Computed values

hydroxylated wurtzite ZnO(0001), with 5.6 bridging OH per nm², C atom (in C10H14InO4; bonded to H and 2 C; one of 2 alike) of the adsorbed product of the step O-H* + In(acac)3 → O-In(acac)2* + Hacac, coverage 0.92 per nm² | PBEsol ΔSCF on r2SCAN+rVV10 geometries (remark: its lab check passed, but had no case like this; the slab has an unscreened polarization field; the slab's own field lowers the top's lines by roughly 0.2 eV against the substrate's; the product may have lower forms) | E_B(C 1s) (adsorbate-free surface E_vac = 0, calibrated to one experimental line): 287.95 eV
amorphous In-Zn oxide (In:Zn = 2:1), In atom (bonded to 5 O; 3.05 Å from the defect) at interstitial H (charge -1; as H on metal; nearest metals In at 1.9 Å, In at 2.0 Å, Zn at 2.9 Å, In at 3.1 Å and In at 3.1 Å) | LAK on r2SCAN geometries (remark: such values missed their lab check, which had only other elements; a learned potential made the glass; usually not the lowest form at this charge) | indium-115 quadrupolar coupling C_Q: 197 MHz
unmodified GaN (10-10) surface, ordered monolayer of the phosphonic acid C10H6F17O3P (R-PO(OH)2 → RPO3H* + H*, R = 1H,1H,2H,2H-perfluorodecyl, H* on a surface anion), packing density 2.43 molecules/nm², 2 per supercell | rev-vdW-DF2 (remark: protons moved, so the layer isn't quite the equation's product) | tail gauche bond count: 1 per cell | average number of bonds anchoring the adsorbate to the surface: 2 per molecule | average O–Ga bond length (molecule–surface): 1.85 Å
cubic AlOs [Pm-3m], Pt replacing Os (PtOs) | PBEsol on r2SCAN geometries (remark: not checked against measurements) | solution energy of Pt relative to bulk Pt and bulk Os: -1.66 eV
pristine Ru(0001), band of the C-O stretch of CO bonded to W (mixed with the C-O stretch of CO bonded to Ru; the lower in wavenumber of 2 such; one mode per cell) at the reacting site after the step W(CO)5* → W(CO)4* + CO* (earlier: W(CO)6 dissociates at its bond to CO), in-plane cell area of 1.0 nm² | rev-vdW-DF2 (remark: such values missed their lab check in r2SCAN+rVV10; the product may have lower forms) | harmonic frequency: 1994 cm^-1
4H-silicon carbide [P63mc], Ti replacing C (TiC), 4H, hexagonal C site, q=+1, 1 unpaired e⁻, Ti in a vacancy–interstitial-like position, 1·10²⁰ defects per cm³, free-carrier scattering neglected | HSE06 (partly with r2SCAN force constants) + T-matrix and Boltzmann transport (remark: the same calculation in r2SCAN missed its lab check on dopants that give free carriers; leaves out scattering by the defect's spin or reorientation; from a small supercell, whose images affect the defect strongly) | ⟨τ_ph-def⁻¹⟩ at 2 THz (mass difference only): 0.12 ns⁻¹ | ⟨τ_ph-def⁻¹⟩ at 3 THz (mass difference only): 0.72 ns⁻¹ | ⟨τ_ph-def⁻¹⟩ at 4 THz (mass difference only): 2.8 ns⁻¹ | ⟨τ_ph-def⁻¹⟩ at 6 THz (mass difference only): 29 ns⁻¹ | ⟨τ_ph-def⁻¹⟩ at 8 THz (mass difference only): 100 ns⁻¹ | ⟨τ_ph-def⁻¹⟩ at 12 THz (mass difference only): 39 ns⁻¹
HfSiO4 [I41/amd], N on O's site next to P on Si's site, charge -1, spin 1/2, about C1 symmetry, nucleus: O with 1 Si at 1.61 Å and 2 Hf at 2.18 to 2.19 Å, 2.19 Å from the atom with the most spin, the higher in isotropic coupling's size of 2 such | HSE06 (remark: this charge is never the stable one) | smallest-magnitude principal value of the ¹⁷O hyperfine tensor: 4.69 MHz | intermediate-magnitude principal value of the ¹⁷O hyperfine tensor: 9.25 MHz | ¹⁷O HFC principal value A_ii (greatest in magnitude): 9.69 MHz | core contribution to the ¹⁷O Fermi contact term: 0.18 MHz
cleavage of the Si–Si bond in the Si cluster model Si(SiH3)(OH)2-SiH3 by aqueous OH⁻, plus 4 explicit H2O, etchant conc. 1 M, proceeding associatively | ωB97M-V/SMD//B3LYP-D4 (remark: this method missed its lab check) | Gibbs free energy barrier at 25 °C (largest rise from the reactants or any preceding minimum): 53.0 kJ/mol | log10 of the pseudo-first-order Eyring rate constant per bond in s⁻¹ at 25 °C and 1 mol/L etchant: 3.5 | dilute-limit log k at 25 °C (k = second-order Eyring rate constant per bond in M⁻¹ s⁻¹): 7.2